Calculated properties

Formula	Case	Functional	Remark	net Rh loading per cycle at T = 100 °C [atoms/nm²]
Rh(111) surface under thermal ALD of Rh with [RhCl(CO)$_{2}$]2 and N$_{2}$O supplied in turn	doses: 10 Pa for 2 s then 100 Pa for 10 s, with 5 s purges	a mean-field microkinetic model on r²SCAN+rVV10//rev-vdW-DF2 (worse than guessing on published processes)	this model missed its lab check; the model has no sink for the precursor's carbon, so any that stays limits growth; the slab's lower magnetic state isn't used; no growth of Rh, with solid Rh2O3 favoured; that may be false, as this functional puts deposition too far uphill	0.00